Computed values

Ni7Ge4 (P-6m2) by r2SCAN meta-GGA => permittivity at 633 nm (ε1) -2.3, permittivity at 633 nm (ε2) 12
ScZrPd4Ga2 (P-6m2) by r2SCAN meta-GGA => permittivity at 633 nm (ε1) 3.3, permittivity at 633 nm (ε2) 8.5
ordered Hf2Ge0.5Si0.5 (I422) by r2SCAN meta-GGA => permittivity at 633 nm (ε1) 4.7, permittivity at 633 nm (ε2) 16
BaIn3Sn (Cmcm) by r2SCAN meta-GGA => permittivity at 633 nm (ε1) -0.28, permittivity at 633 nm (ε2) 27